DFT results

We ran r2SCAN on PdPtAgZn(100) [P4mm] (terminated by a half layer of PdPt over AgZn) and found that its electron work function is 4.44 eV.
We ran r2SCAN on LaPtGa(001) [Pnma] (terminated by La over Pt) and found that its electron work function is 2.75 eV.
We ran r2SCAN on Ti$_3$TaO$_8$(001) [P2] (terminated by 2 O over Ti, Ti, 2 O, 2 O and Ta) and found that its electron work function is 4.14 eV.
When the (10-11) surface of Zr5MnSb3 [P-62m] (ending in Zr over Mn) is calculated with r2SCAN, the electron work function is 3.63 eV.